Simulation summary

Calculations on YZn₃Ni₂ (#65) with DFT-PBEsol yield a θD from the mean sound velocity of 368.4 K.
Calculations on SnPb₄S₂Te₃ (#8) with DFT-PBEsol (remark: without LO-TO splitting) yield a highest-frequency Γ mode without LO–TO splitting of 209 1/cm.
With hybrid DFT (HSE06), we obtain for TaNb₂C₂ (#71) a volume per atom of 12.9 Å^3/atom.
With r2SCAN+D3(BJ), we obtain for Au₂N₂C₂SO (#6) a bulk modulus K of 16 GPa.
With DFT (r2SCAN), we obtain for Cu₂Ag₃ (#12) an E_f of 0.12 eV atom⁻¹.
With DFT (r2SCAN), we obtain for Hf2CdN (Cmcm) (remark: without LO-TO splitting) a highest-frequency Γ mode without LO–TO splitting of 546 1/cm.
Calculations on SrBi₂S₄ (#63) with PET-OMat-S (machine-learned potential) yield an E_f of -0.86 eV atom⁻¹.
With PET-OMat-S (machine-learned potential), we obtain for LaMn₂Ga₂ (#139) (remark: not the ground state) a lowest zone-center optical phonon frequency (negative if imaginary) of 103.8 1/cm.
With DFT (r2SCAN), we obtain for xenotime-type lutetium orthoarsenate (at 6 GPa) a static dielectric constant ε0 of 9.1.
Calculations on Hg₂ZnSeTe₂ (#44) (at 6 GPa) with PBEsol0 yield a computed band-gap energy of 1.15 eV.
With BEEF-vdW, we obtain for LaIn2BiTe4 (P2/m) (+1.2% biaxial strain in the (001) plane) (remark: doubtful: so small a gap may close between the k-points) a computed band-gap energy of 0.07 eV.
With hybrid DFT (HSE06), we obtain for Mg₂Au₃Zn₃ (#38) (on the lattice of Mg2Ir3Zn3) a computed band-gap energy of 0.00 eV.